Computed values

Task: estimate the r2SCAN result for NaSr5Zn6O12 (Pm) (remark: the magnetic order is undecided).
Answer: maximum magnetic moment on an individual atom 0.18 μB, magnetic polarization J 0.03 T and abs((N_↑ − N_↓)/(N_↑ + N_↓)) at EF 51 %

Q: What does r2SCAN give for CrPaO5 (P21/c)?
A: The maximum magnetic moment on an individual atom is 0.78 μB, the magnetic polarization J is 0.00 T and the energy of the lowest non-ferromagnetic order relative to the ferromagnetic state is -2 meV per magnetic atom.

Task: estimate the PBEsol result for Ti3VCo2O (Fd-3m) (remark: the magnetic order is undecided).
Answer: maximum magnetic moment on an individual atom 0.21 μB, magnetic polarization J 0.11 T, abs((N_↑ − N_↓)/(N_↑ + N_↓)) at EF 17 % and energy of the lowest non-ferromagnetic order relative to the ferromagnetic state 2 meV per magnetic atom

Q: What does r2SCAN+U give for Fe12VO4(PO4)7 (P1)?
A: The maximum magnetic moment on an individual atom is 3.50 μB, the magnetic polarization J is 0.00 T and the energy of the lowest non-ferromagnetic order relative to the ferromagnetic state is -11 meV per magnetic atom.